MoReS₄ in P-3m1 / r²SCAN+rVV10 / average DOS within approximately ±0.4 eV of the Fermi level 0.440 states/eV per atom
ordered Sc₀.₅In₀.₅N in P3m1 / r2SCAN / lowest zone-center optical phonon frequency (negative if imaginary) 127.1 cm-1 / orientationally averaged electronic relative permittivity εr,∞ 6.294
Zn4TeSe3 in R3m / MACE-MPA-0+D3(BJ) (machine-learned potential) / lowest zone-center optical phonon frequency (negative if imaginary) 32.73 cm-1
B2 ZnTi in Pm-3m / WC (remark: without LO-TO splitting) / highest Γ-point phonon frequency 230 cm-1